Simulation summary

Q: What does transition-state theory on optB88-vdW//r2SCAN+rVV10 (no better than guessing on published processes) give for the initial uptake of HfCl4 after the inhibitor pyridine (100 Pa; a full layer wherever it stays) on bare Cu(111) versus amorphous Ta2O5 with 4.7 OH per nm² (precursor at 10 Pa) (remark: r2SCAN+rVV10 missed its lab check on sticking probabilities; first steps on ideal surfaces, not a film's selectivity; one patch of a glass that a learned potential made; the limits are for a further step that takes 1 s or no time; the slab has a lower form; this approach missed its lab check on selectivity; uptake on Cu(111) is rough; uptake on Ta2O5 may be too high)?
A: The lower limit of log10 of the uptake rate on Cu(111) over that on Ta2O5 (150 °C) is -8.1, the lower limit of log10 of the uptake rate on Cu(111) over that on Ta2O5 (250 °C) is -9.6, the lower limit of log10 of the uptake rate on Cu(111) over that on Ta2O5 (350 °C) is -10.6, the upper limit of log10 of the uptake rate on Cu(111) over that on Ta2O5 (150 °C) is 0.0, the upper limit of log10 of the uptake rate on Cu(111) over that on Ta2O5 (250 °C) is 0.0 and the upper limit of log10 of the uptake rate on Cu(111) over that on Ta2O5 (350 °C) is 0.0.